First-principles data

ordered Sn0.5Ge0.5Se (Cmc2_1, #36), (1 1 0) facet, 4.2 Å film; r²SCAN; electron affinity (EA) 4.18 eV
Ga2NP (P3m1, #156), (11-20) facet, 5.3 Å film; GGA-PBE; ionization energy 5.41 eV
TiNbO4 (Cmmm, #65), (0 1 0) facet, 6.8 Å film; GGA-PBEsol; workfunction 4.17 eV
NiZnAl4 (I422, #97), (1 0 0) facet, 9.1 Å film; GGA-PBEsol; D(E) averaged from about 0.2 eV below to about 0.2 eV above EF 0.420 states/eV per atom
MnFeGe4 (I422, #97); GGA-PBE; total magnetic moment per atom 0.45 μB/atom
SrLa2P2Cl2 (Cc); WC; computed largest energy gap near the Fermi level 1.037 eV; computed energy gap between occupied and unoccupied states 1.037 eV
MoW2O9 (P-3m1); PET-OMAD-S (machine-learned potential); isotropic shear modulus μ (Hill approximation) 120.7 GPa; polycrystalline Young's modulus (Hill) 307.6 GPa; max. Γ phonon freq. (computed cell) 1010 1/cm; ν_VRH 0.274; longitudinal acoustic velocity (polycrystalline average) 7.960 km/s; polycrystalline transverse sound velocity 4.440 km/s
In3Al2P4As (R3m), (11-20) surface, 8.1 Å film; LDA; electron affinity (EA) 4.30 eV